Calculated properties

| Formula | Space group | Method | Remark | Result |
|---|---|---|---|---|
| tetragonal TlSe | - | r²SCAN+rVV10 | - | net magnetic moment μ 0.00 μB per atom |
| BaGeTeO6 | P312, no. 149 | r²SCAN | without LO-TO splitting | highest Γ-point phonon frequency 712 cm⁻¹ |
| Ba2PtAuSb2 | P-6m2 | r²SCAN+rVV10 | - | mass per unit volume 8.38 g/cm³; energy relative to competing phases 0 meV/atom; energy of cohesion 4.40 eV per atom; D(EF) 0.30 per eV per atom |
| Tc2CdO6S2 | P-3m1, no. 164 | r²SCAN | - | calculated E_gap 1.93 eV |
| MoTeSe | Pnma, no. 62 | HSE06 with spin-orbit coupling | - | calculated E_gap 1.43 eV |
| ZnNa2SiS4 | I-4, no. 82 | PBEsol | - | average volume per atom 21.7 Å³ per atom |
| La3PH4S | I4mm, no. 107 | r²SCAN | - | average volume per atom 17.6 Å³ per atom |
| LaTeCl | P4/nmm | r²SCAN | - | me* 0.42 m0 |